Calculated properties

- complex of one oxygen vacancy and 2 hydrogen atoms near the interface of Al2O3 on Al0.25Ga0.75N(0001), Ga-face (0001) Al0.25Ga0.75N/a-Al2O3 interface 1, 0.8 Å into the Al2O3: DFT (r2SCAN) (remark: one site in one model; a nearby site is lower; a lower state of another sort isn't counted; a lower structure may be missing; the passivant doesn't stay bonded at the defect; includes a wider rearrangement of the stack; its depth differs with its charge; not checked against measurements) binding energy (positive if bound) relative to 2 separate atoms of interstitial H 4.8 Å into the amorphous Al2O3 (Fermi level at the VBM of Al0.25Ga0.75N) -1.68 eV